{"formula": "Ti4Ru", "sg": "R-3m", "case": "(11-20) surface, 6.6 Å film", "xc": "HSE", "work function [eV]": 4.39}
{"formula": "HfNbN2", "sg": "Pbcm", "case": "neutral Nb-on-Hf antisite, 32-atom cell", "xc": "r2SCAN+SOC", "density of states within about 0.4 eV of the Fermi level [states/eV per atom]": 0.301}
{"formula": "Ta3VW4 intermetallic", "sg": "P4/mmm, tetragonal", "case": "(110) surface, 11.2 Å thin film", "xc": "LDA", "remark": "doubtful: it includes the strain energy of another functional's geometry", "surface energy [J/m²]": 3.44}
{"formula": "Mg2Hg2SeTe3", "sg": "Pm, monoclinic", "xc": "r²SCAN", "hole mass (harmonic mean over directions) [m_e]": 0.335, "shear modulus (Hill average) [GPa]": 13.59, "Young's modulus (Hill average) [GPa]": 36.66, "Poisson's ratio (Hill average)": 0.349, "longitudinal speed of sound in a polycrystal [km/s]": 3.190, "transverse speed of sound in a polycrystal [km/s]": 1.536}